Computed values

Q: What does TASK give for interstitial O near the interface of amorphous Al2O3 on β-Ga2O3(-201) (0.7 Å into the β-Ga2O3 from interface 1, bonded to 3 Ga at charge +1, bonded to 3 Ga at charge -2) (remark: one site in one model; a metastable level in HSE06; the defect moves or rebonds away from this site; its depth differs with its charge; the same calculation in HSE06 missed its lab check)?
A: The (0/-1) trap energy level above the β-Ga2O3 valence band (ET − EV) is 2.68 eV.